Simulation summary

Q: What does r2SCAN meta-GGA give for SrAg2O4 in P42/mmc?
A: The mass density is 5.43 g/cm^3, the decomposition energy (negative if stable) is 135 meV per atom and the cohesive energy (E$_{coh}$) is 3.67 eV per atom.

Q: What does GGA-PBEsol give for Sc3Ni7B2 in P63/mmc?
A: The mass density is 6.69 g/cm^3, the decomposition energy (negative if stable) is -13 meV per atom and the D(E$_F$) is 0.51 per eV per atom.